| compound | space group | method | result |
|---|---|---|---|
| PTO | C2/c, No. 15 | r2SCAN meta-GGA | occupation n_6s per Pb atom 1.8; barycentre of the filled part of the Pb 6s band referenced to the valence band edge E_v -5.45 eV; occupation n_6p per Pb atom 1.0; barycentre of the filled part of the Pb 6p band referenced to the valence band edge E_v -2.55 eV; occupation n_3d per Ti atom 2.0; barycentre of the filled part of the Ti 3d band referenced to the valence band edge E_v -3.16 eV |
| C5Sc7 | C2/m, No. 12 | r2SCAN meta-GGA | ε″ (interband, 0.5 eV) 13; ε″ (interband, 0.75 eV) 5.7; ε″ (interband, 1 eV) 5.5; ε″ (interband, 1.25 eV) 8.5; ε″ (interband, 1.5 eV) 10; ε″ (interband, 2 eV) 11 |